Q: What does DFT (r2SCAN) give for an O atom (bonded to 3 Ga; 3.48 Å from the defect) at interstitial H (charge -1; as a hydroxyl; nearest metals In at 2.6 Å, Ga at 2.6 Å, Ga at 3.1 Å, In at 3.3 Å and Ga at 3.4 Å) in low-density a-InGaZnO₄ (ρ = 5.53 g/cm³) (remark: such values missed their lab check; a learned potential made the glass; metals trap two of the electrons, and in HSE06 such forms are almost never as stable as charge +1)?
A: The ¹⁷O quadrupole coupling constant (C_Q) is 4.52 MHz and the quadrupolar asymmetry is 0.23.

Task: estimate the r²SCAN with semicore states result for an O atom (bonded to 3 In and 1 Ga at 2.10 to 2.36 Å) in a-InGaZnO (In:Ga:Zn = 3:1:2) (defect-free, quenched sample 4) (remark: such values missed their lab check; a learned potential made the glass).
Answer: ¹⁷O quadrupole coupling constant (C_Q) -3.30 MHz